Calculated properties

Task: estimate the PBEsol on HSE06 geometries result for a C dopant on an O site next to a H interstitial defect in α-Al2O3 (charge 0, spin 1/2, about C1 symmetry, nucleus: Al with 5 O at 1.83 to 2.04 Å and 1 C at 2.08 Å, 2.08 Å from the atom with the most spin).
Answer: ²⁷Al nuclear quadrupole coupling constant (NQCC) -4.84 MHz and N↑ − N↓ in the atom's Voronoi cell 0.051 electrons

Task: estimate the rev-vdW-DF2 result for the dissociation of adsorbed SiH4 into adsorbed SiH3 and H on (CH3)3CN-precovered Mo(110) (1.7 (CH3)3CN per nm²) (1.75 nm² cell) (remark: this method missed its lab check on clean surfaces' barriers; no saddle was found on the path).
Answer: E_max(proposed path) − E(gas-phase reactant) -2.58 eV